Q: What does RPBE//rev-vdW-DF2 give for SiClN(CH3)2 adsorbed on Si-terminated TiSi(210) (axes b < c < a) (remark: the same calculation in rev-vdW-DF2 missed its lab check)?
A: The formation energy against CH₄(g), NH₃(g), SiH₄(g), HCl(g) and H₂(g) is 1.00 eV.

Task: estimate the HSE06 result for N on O's site in amorphous InGaZnO4 (cooled at 3 K/ps) (at an O site originally bonded to Ga at 1.84 Å, Ga at 1.86 Å, In at 2.20 Å, Fermi level at the conduction band minimum, against ½N2 and ½O2) (remark: a learned potential made the glass; not checked against measurements, and a related check on crystals missed; one site in one model).
Answer: defect formation energy E^f[X^q] for q = -1 3.41 eV

Task: estimate the ωB97M-V//ωB97X-D3(BJ) result for the fragmentation of gaseous ZrF₂Cl₂⁺ to ZrFCl₂⁺ and a neutral F atom (remark: not checked against measurements).
Answer: dissociation energy (T = 0 K) 3.06 eV

Task: estimate the HSE06-D3(BJ)//r²SCAN+rVV10 result for the etch step (*O)3Si(CH3) + H(g) → (*O)3Si(CH2•) + H2(g) (H• taking H) on α-cristobalite SiO₂(101) slab terminated by 4.9 single Si–OH groups per nm² of surface (1.63 nm² supercell) (remark: not checked against measurements).
Answer: adsorption energy ΔE_ads of the unreacted species (more negative = more strongly bound) -0.04 eV, reaction energy from separated reactants to separated products 0.09 eV, energy of reaction from infinitely separated reactants to surface-bound products prior to desorption 0.01 eV and E_des of the gaseous product 0.08 eV

Task: estimate the RPBE//r²SCAN+rVV10 result for the reaction Ge (adatom) + Al (top layer) → Ge (top layer) + Al (adatom) (an adatom's exchange into the top layer) on clean AlN(101̄0) surface (surface cell area 1.23 nm²) (remark: not checked against measurements).
Answer: reaction energy (negative = exothermic) 1.22 eV

Q: What does rev-vdW-DF2 give for SiF₂I on Si-terminated RhSi(011) in the MnP structure, indexed with b < a < c (remark: some starts fell apart, so it may be short-lived)?
A: The shortest Si–Rh bond length between adsorbate and surface is 2.31 Å, the shortest I–Si bond length between adsorbate and surface is 2.69 Å, the max. F-Si bond length (adsorbate) is 1.62 Å and the intramolecular Si–I bond length of the adsorbed species is 2.71 Å.

Task: estimate the ωB97M-V/SMD//B3LYP-D4 result for the aqueous cleavage of the B-O bond of B(OH)2-OSi(OH)3 (a cluster model of borosilicate glass) by acetic acid (explicit solvation by 3 further H2O, 1 mol dm⁻³ etchant, by an associative mechanism) (remark: this method missed its lab check; the change with temperature is unreliable).
Answer: overall free-energy barrier ΔG‡ (80 °C, largest climb from the reactants or any earlier minimum) 72.5 kJ mol⁻¹ and log10 of the reaction rate per bond in 1/s from the Eyring equation at 80 °C with 1 M etchant 2.1

Q: What does RPBE give for 3-atom platinum cluster on the (100) surface of copper (best structure from the search, no reaction with the substrate) (remark: the same calculation in r2SCAN+rVV10 missed its lab check)?
A: The E_b/n relative to isolated adatoms (positive = attractive) is 0.23 eV, the adatom detachment energy (one atom, final state an isolated adatom) is 0.56 eV, the energy per atom relative to the bulk metal is 0.21 eV and the mean adsorption energy per atom relative to free atoms (positive = exothermic) is 4.62 eV.